## NbWMoSi$_6$ in Fmm2, neutral O$_{\mathrm{i}}$, 27-atom supercell
r2SCAN+rVV10 results
average DOS within approximately ±0.4 eV of the Fermi level: 0.228 states/eV per atom

## CuZnO$_2$ in R3m, In$_{\mathrm{Zn}}$, 14.3% In doping
PBEsol results
average DOS within approximately ±0.4 eV of the Fermi level: 0.565 states/eV per atom

## CSi$_3$ in P$\bar{4}$m2, neutral C$_{\mathrm{i}}$, 32-atom supercell
GFN1-xTB (tight binding) results
average DOS within approximately ±0.4 eV of the Fermi level: 0.148 states/eV per atom

## Na$_2$CdPb in F$\bar{4}$3m
LAK results
average DOS within approximately ±0.4 eV of the Fermi level: 0.141 states/eV per atom